Compound	System	Functional	Remark	Integrated IR absorption intensity per cell, polarised along the surface normal [km/mol]
Ge(100)-(2×1):H,OH (one of each per dimer, OH at the same end of every dimer in a row)	band of the O-H stretch of hydrogen-bonded OH bonded to Ge (one mode per cell) at the reacting site after the step O-H* + Hf(NMe2)4 → O-Hf(NMe2)3* + HNMe2, cell area 1.3 nm²	r2SCAN+rVV10	not checked against measurements; this method's intensities are noisy on Si and Ge, and weak ones by twofold or more; the product may have lower forms	240
H–Si(100)(2×1) with one Si–H bond per dimer atom	band of the wag of CH2 bonded to C and Si (mixed with the rock of CH3 bonded to C; one mode per cell) at the reacting site after the step Si-H* + Si(nPr)(OMe)3 → Si-Si(nPr)(OMe)2* + MeOH, cell area 1.2 nm²	rev-vdW-DF2	not checked against measurements; the product may have lower forms	0.0
β-Si3N4(0001) surface terminated with 6.0 NH2 and 6.0 NH per nm²	band of the bend of NH bonded to two Si (the highest in wavenumber of 3 such; one mode per cell) at the reacting site after the step Mo(CO)6 → Mo(CO)5* + CO, cell area 1.5 nm²	PBEsol	not checked against measurements; the product may have lower forms	11
amorphous SiO2 with 4.1 OH/nm²	band of the O-H stretch of weakly hydrogen-bonded OH bonded to Si (one mode per cell) at the reacting site after the step O-H* + Si(nPr)Cl3 → O-Si(nPr)Cl2* + HCl, cell area 1.5 nm²	PBEsol	not checked against measurements; one small patch, and a learned potential made the glass; the product may have lower forms	42
hydroxylated (-111)-oriented monoclinic HfO2 surface with 2.3 × 10¹⁴ terminal and 2.3 × 10¹⁴ bridging OH per cm²	band of the O-H stretch of hydrogen-bonded OH bonded to two Hf (one mode per cell) at the reacting site before the step O-H* + O-HfCl3* → (O)2HfCl2* + HCl (earlier: HfCl4 binds at O-H and loses Cl as HCl), cell area 1.3 nm²	r2SCAN+rVV10	not checked against measurements	28
bare ruthenium (0001) substrate	band of the Ru-S stretch of S bonded to C and three Ru (mixed with the skeletal bend at Ru bonded to 9 Ru and S; skeletal bend at S bonded to C and three Ru; the higher in wavenumber of 2 such; one mode per cell) at the reacting site after the step EtSH → SEt* + H* (EtSH dissociates at a bond to H), cell area 1.0 nm²	rev-vdW-DF2	not checked against measurements; the product may have lower forms	0.0
hydroxylated (111) surface of bixbyite In2O3 with a bridging OH density of 3.4 nm⁻²	band of the O-H stretch of OH bonded to three In (3 modes per cell) at the reacting site before the step O-H* + HfCl4 → O-HfCl3* + HCl, cell area 1.8 nm²	r2SCAN+rVV10	not checked against measurements	50
bare AlN(10-10)	band of the symmetric Si-C stretch of CH3 bonded to Si (mixed with the skeletal bend at Al bonded to four N; one mode per cell) at the reacting site after the step SiMe3(NMe2) → SiMe3* + NMe2*, cell area 0.9 nm²	r2SCAN+rVV10	not checked against measurements; the product may have lower forms	9.2
H-terminated 4H-SiC(0001) (one H per surface Si atom)	band of the bend of SiH bonded to three C (6 modes per cell) at the reacting site after the step Si-H* + SiMe3(NMe2) → Si-SiMe3* + HNMe2, cell area 1.0 nm²	rev-vdW-DF2	not checked against measurements; the product may have lower forms; less sure, as it couples to atoms that were held	0.1